r2SCAN+rVV10//rev-vdW-DF2 gives the elementary step BH2OC(CH3)(CHC(CH3)(O))(ads) → acac(ads) + BH2(ads) on the Mo(111) surface (acac: acetylacetonate) (remark: not checked against measurements) a reaction energy (each species adsorbed separately) of -0.87 eV.
r2SCAN+rVV10 predicts that the reaction MoOCl4 → MoOCl3* + Cl* at a full inhibitor layer of pyridine (bound by pyridine → C5H4N* + ½ H2; 4.7 per nm²) on clean (110) facet of W (1.48 nm² cell) (remark: not checked against measurements; the inhibitors move aside, over an unknown barrier) has a reaction energy (from the separated reactants to the adsorbed products) of -1.53 eV.
RPBE//rev-vdW-DF2 predicts that the BO(a) → B(a) + O(a) dissociation step on the Ru(0001) facet (remark: not checked against measurements) has a reaction energy (each species adsorbed separately) of 0.58 eV.
r2SCAN+rVV10 predicts that the reaction Si-N + NH3 → Si-NH2 + H-N of one molecule with one Si-N bond in silicon-rich hydrogenated amorphous silicon nitride (SiN:H) with 13% H (modelled as Si52N56H16) (at one 1.75 Å bond picked as typical, with the attacked Si bonded to 4 N, and the leaving N to 3 Si at angles of 118° and 127° to the bond) (remark: this method missed its lab check on reaction energies; the glass is a bond-switching model; the attacked bond doesn't fully break) has a reaction energy (from the free gas and the empty glass, negative if favourable) of 1.70 eV.
ωB97M-V//r2SCAN+rVV10 gives the reaction BuCCH → C6H10(HO)* (in which the surface's Si-O bond parts, with what it took from the surface in brackets; BuCCH = 1-hexyne) on amorphous SiO2 with 4.1 OH per 100 Å² of surface (1.45 nm² cell) (remark: not checked against measurements; one patch of a glass that a learned potential made; the slab has a lower form) a reaction energy (from the separated reactants to the adsorbed products) of -0.65 eV.
r2SCAN+rVV10//rev-vdW-DF2 gives the reaction Rh(EtCp)(CO)2* + O* → Rh(cyclo[C(CHCH3)CHCHCHCH])(CO)2* + OH* on Rh(111) (remark: this method puts whole depositions too far uphill; a ligand is bound by another atom than usual; the slab's lower magnetic state isn't used) a reaction energy (each species adsorbed separately) of -0.79 eV.
RPBE//rev-vdW-DF2 predicts that the reaction BNB* → BN* + B* on Ir(211) (remark: not checked against measurements) has a reaction energy (each species adsorbed separately) of -0.61 eV.